Calculated properties

monoclinic F8Ga2Zr (#12)
functional: HSE06
electron band mass: 1.11 m_e

monoclinic ordered Al0.5Ga0.5Te (#8), (001) in-plane biaxial strain of +3%, no out-of-plane cell relaxation
functional: GLLB-SC
electron band mass: 0.15 m_e